ωB97X-D3(BJ) gives gaseous GeHI (name: iodogermylene) a Hirshfeld charge on the Ge atom of 0.24 e, a Hirshfeld charge on the H atom of -0.10 e and a Hirshfeld charge on the I atom of -0.14 e. ωB97X-D3(BJ) predicts that gaseous GeCl2(NMe3) (name: dichloro(trimethylamine)germanium) has a Hirshfeld charge on the Ge atom of 0.21 e, a Hirshfeld charge on each Cl atom of -0.25 e and a Hirshfeld charge on the trimethylamine ligand of 0.29 e.